wurtzite AlN [P63mc, No. 186], gold atom occupying an aluminum lattice site, charge +2, spin 1, about C3v symmetry, nucleus: Au with 4 N at 2.07 to 2.10 Å, part of the defect, 2.09 Å from the atom with the most spin by HSE06 (remark: transition-metal guests' couplings missed their lab check; the orbital term is left out, and may be large) → A(¹⁹⁷Au) principal value (smallest in magnitude) -85.1 MHz, A(¹⁹⁷Au) principal value (second largest in magnitude) -85.1 MHz, principal component of the ¹⁹⁷Au HFC tensor with the largest absolute value -129 MHz, core contribution to the ¹⁹⁷Au Fermi-contact term (A_1c) -26.1 MHz